Computed values

According to DFT-PBE, Ru4C (Pm-3m) has a calculated E_gap of 0.00 eV.

At the DFT-r2SCAN level, ordered CdS0.25Se0.5Te0.25 (No. 6) (-1% isotropic strain within the (001) plane) shows a cell length a of 7.061 Å, a lattice constant b of 4.325 Å, a unit-cell parameter c of 7.655 Å, a ρ of 5.450 g/cm3, a mean nearest-neighbour distance of 2.618 Å and a minimum first-shell coordination distance d_min of Se of 2.623 Å.

According to PET-MAD-S 1.6 (machine-learned potential), Ge5C3 (No. 6) has a mean atomic volume of 14.3 Å3/atom.

At the GFN1-xTB (tight binding) level, Ga6N5As (R32) (remark: without LO-TO splitting) shows a highest-frequency Γ mode without LO–TO splitting of 622 1/cm.

According to DFT-PBEsol, ordered Sn0.2Si0.8C (No. 156) (-0.75% isotropic strain within the (0001) plane) has a mean atomic volume of 11.3 Å3/atom.

At the optB88-vdW level, rhombohedral Bi2Se3 shows a lowest q = 0 optical phonon frequency ν_opt (minus sign if imaginary) of 40.58 1/cm.

At the DFT-PBE level, SnGe9Si6 (P3m1) (+2.4% biaxial strain in the (0001) plane) shows a mean atomic volume of 24.1 Å3/atom.

According to revTPSS, TaW3O8 (No. 47) (-2.25% isotropic strain within the (100) plane) has a calculated E_gap of 0.00 eV.

At the PET-MAD-S 1.6 (machine-learned potential) level, ordered Ge0.625Si0.375 (No. 156) (+1.5% isotropic strain within the (0001) plane) shows a lowest q = 0 optical phonon frequency ν_opt (minus sign if imaginary) of 58.38 1/cm.

According to PET-OMat-S (machine-learned potential), In2Ga3AlAs6 (Cm) has a heat of formation of -0.30 eV atom⁻¹.

According to optB88-vdW, ordered Ge0.5Si0.5O2 (No. 5) (under 4 GPa) has a CBM effective mass of 0.53 m0.

At the SevenNet-l3i5 (machine-learned potential) level, MgCdZnTe3 (P3m1) (+1% biaxial strain in the (0001) plane) shows a mean atomic volume of 33.9 Å3/atom.